Calculated properties

When Mn(SeO4)2 (space group C2/m) is calculated with r²SCAN+rVV10, the slope of Eg versus pressure is -13.0 meV/GPa, the theoretical V(dE_g/dV) is 0.22 eV, the theoretical dE_g^dir/d ln V is 0.02 eV, the logarithmic volume derivative of the magnetic moment is 0.05 and the inverse volume compressibility is 16.8 GPa.